tungsten trisulfide (WS$_3$) in P6/mmm was studied in DFT (PBE), where its near-Fermi-level density of states (DOS, window half-width ≈ 0.4 eV) equals 0.538 states/eV per atom, its G$_H$ equals 41.94 GPa, its VRH-averaged elastic modulus E equals 106.0 GPa, its elastic constant C$_{11}$ equals 156.5 GPa, its elastic constant C$_{12}$ equals 36.90 GPa and its elastic constant C$_{13}$ equals 21.20 GPa. Within DFT-LDA, W$_2$Re$_2$SeTe$_7$ in Pm is found to have a near-Fermi-level density of states (DOS, window half-width ≈ 0.4 eV) of 0.405 states/eV per atom.